Calculated properties

## ordered MoSe$_{0.5}$S$_{1.5}$ (P3m1, trigonal)
vdW-DF-cx results
average volume per atom: 18.2 A^3/atom

## lanthanum gallium telluride LaGaTe$_2$ (R$\bar{3}$m, rhombohedral)
r2SCAN results
D$_{calc}$: 5.54 g/cm^3
energy relative to competing phases: 143 meV/atom
cohesive energy E$_c$: 3.97 eV atom⁻¹